DFT results

When PrFe2C2 (space group No. 139) is calculated with PET-OMat-S (machine-learned potential), the compression modulus is 152 GPa.
We ran EAM (force field) on Mo2W5 (space group R-3m) (on the lattice of Ta2W5) and found that its compression modulus is 264 GPa.
We ran DFT (PBEsol) on HfZr5O6 (space group No. 189) and found that its compression modulus is 216 GPa.
When RbBaRhF6 (space group No. 216) is calculated with PET-MAD-S 1.6 (machine-learned potential), the compression modulus is 44 GPa.
We ran MACE-MPA-0 (machine-learned potential) on BeMg3S2Te2 (space group R3m) and found that its compression modulus is 48 GPa.
We ran Stillinger-Weber (force field) on Cd5Hg2STe6 (space group Cm) and found that its compression modulus is 45 GPa.
We ran PET-OMAD-S (machine-learned potential) on AgAlSnS4 (space group No. 5) and found that its compression modulus is 32 GPa.
When Ba4Mg3Cu (space group No. 123) is calculated with hybrid DFT (HSE06), the compression modulus is 17 GPa.
When Ga3AlN2Sb2 (space group No. 6) is calculated with PET-OMat-S (machine-learned potential), the compression modulus is 45 GPa.
When Hg2RhAl3 (space group No. 166) (at 10 gigapascals) is calculated with DFT (PBEsol), the compression modulus is 149 GPa.
When Mg2TiHg (space group P4/mmm) is calculated with MACE-MPA-0 (machine-learned potential), the compression modulus is 67 GPa.
We ran hybrid DFT (HSE06) on MnGeF6 (space group No. 2) and found that its compression modulus is 19 GPa.
We ran DFT (PBEsol) on IrNiSi (space group No. 129) and found that its compression modulus is 263 GPa.
When NbRu5PtAl5 (space group No. 119) is calculated with DFT (PBEsol), the compression modulus is 228 GPa.
When tantalum monosulfide (TaS) (space group No. 194) is calculated with vdW-DF2, the compression modulus is 155 GPa.
When Cs2AgCuTe2 (space group No. 187) is calculated with DFT (r2SCAN), the compression modulus is 28 GPa.